DFT results

* ZnMnFe4O8 (F-43m): r²SCAN+U and HSE06 electronic dielectric constant 5.04, ε_ion 10.7, RI 2.24, birefringence Δn 0.000, sub-gap reflectivity R 0.147, optical polarizability 21.0 Å³ per formula unit
* cubic perovskite praseodymium aluminate: DFT-r2SCAN (remark: without LO-TO splitting) highest Γ-point phonon frequency 691 cm⁻¹
* CuAlTeS (I212121): HSE06 + spin-orbit coupling a-axis Seebeck coefficient αa (undoped, T = 900 K) -294 μV K⁻¹, b-axis Seebeck coefficient αb (undoped, T = 900 K) -334 μV K⁻¹, undoped c-axis Seebeck coefficient at 900 K -800 μV K⁻¹
* platinum disulfide (R-3m), CB electrons: HSE06 + spin-orbit coupling S (600 K, doping 1e+18 cm⁻³) -695 μV K⁻¹, S (600 K, doping 1e+19 cm⁻³) -497 μV K⁻¹, S (600 K, doping 1e+20 cm⁻³) -303 μV K⁻¹, S (600 K, doping 1e+21 cm⁻³) -133 μV K⁻¹
* Sr2LaSbO6 (P21/c), CB electrons: HSE06 + spin-orbit coupling S (300 K, doping 1e+18 cm⁻³) -467 μV K⁻¹, S (300 K, doping 1e+19 cm⁻³) -275 μV K⁻¹, S (300 K, doping 1e+20 cm⁻³) -115 μV K⁻¹, S (300 K, doping 1e+21 cm⁻³) -47 μV K⁻¹
* Na3B3O4(OH)4 (Cc): DFT-r2SCAN second-order elastic constant C46 -2.9 GPa
* Cu2AlBSe4 (I-4), holes in the valence band: r²SCAN + spin-orbit coupling (PF/τ)_max (300 K, abs(S) ≥ 100 μV/K) 14 ×10¹⁰ W/(m K² s)
* yttrium cobalt silicide (YCoSi2) (Cmcm): DFT-r2SCAN electrical resistivity at 300 K 24.0 uOhm cm
* magnesium mercury telluride (MgHg3Te4) (P-43m): r²SCAN+rVV10 1D u_rms(Mg) at 298 K 0.156 Å, 1D u_rms(Hg) at 298 K 0.206 Å, 1D u_rms(Te) at 298 K 0.152 Å
* Ba2SrB2S6 (C2/m), at 300 K: r²SCAN+rVV10 100 × F_cubic/F_harmonic at classical thermal displacements 18, percentage share of four-phonon interactions in the scattering of heat-conducting phonons 15, 100 × κC/(κP + κC) 16
* KMgBr2Cl (P21/m): DFT-r2SCAN one-dimensional root-mean-square displacement of magnesium at 0 K 6.4 pm, one-dimensional root-mean-square displacement of magnesium at 300 K 13.7 pm, one-dimensional root-mean-square displacement of chlorine at 0 K 7.1 pm, one-dimensional root-mean-square displacement of chlorine at 300 K 18.0 pm, one-dimensional root-mean-square displacement of potassium at 0 K 7.0 pm, one-dimensional root-mean-square displacement of potassium at 300 K 17.3 pm
* Sr2Cu(AsO4)2 (C2/m): DFT-HSE06 electronic dielectric constant 2.82, RI 1.68, birefringence Δn 0.075, sub-gap reflectivity R 0.064, optical polarizability 18.0 Å³ per formula unit